Computed values

compound	space group	case	functional	result
Ca2MgSi3N6	P1	wavelength: 1064	at 1064 nm, PBE carried to HSE06's gap by Miller's rule	largest effective NLO coefficient among phase-matching directions at 1064 nm 0.00 pm/V; nonlinear optical figure of merit d²/n³ for phase matching at 1064 nm 0.00 pm²/V²; orientationally averaged second-order non-linear coefficient d for a 1064 nm pump 2.19 pm/V; largest second-harmonic d coefficient for all-parallel polarisations at a fundamental wavelength of 1064 nm 3.35 pm/V
Mo2AlSi2	I4/mmm	-	r2SCAN	cell volume per atom 14.2 A^3/atom